First-principles data

Within HSE06+rVV10 on r²SCAN+rVV10 geometries, one gallium atom on an unsupported 1H-phase MoTe2 monolayer with one tellurium vacancy on the upper side (remark: not checked against measurements) is found to have an Ea for penetration of the sheet from above, from the landing site of 3.70 eV and a through-sheet diffusion barrier from below, starting at the landing site of 2.00 eV.
one Nb atom on free-standing monolayer 1H-MoSe2 with a vacancy of one Mo and all its six Se neighbours was studied in rev-vdW-DF2 on r²SCAN+rVV10 geometries (remark: not checked against measurements; the empty opening is metastable; leaving the opening costs more), where its Eb for penetration through the sheet, from the landing site equals 0.62 eV.